| Compound | Space group | Functional | Alloy formation enthalpy from the P6mm parent compounds Hf2TiMnAl3 and Zr2TiMnAl3 [meV atom⁻¹] | VRH Poisson's ratio | Longitudinal wave velocity of the polycrystalline aggregate [km/s] | S-wave velocity of the polycrystalline material [km/s] | Debye characteristic temperature from elastic data [K] |
|---|---|---|---|---|---|---|---|
| trigonal HfZrTiMnAl3 | P3m1, trigonal | DFT (PBEsol) | 0.525 | 0.210 | 5.672 | 3.436 | 444.1 |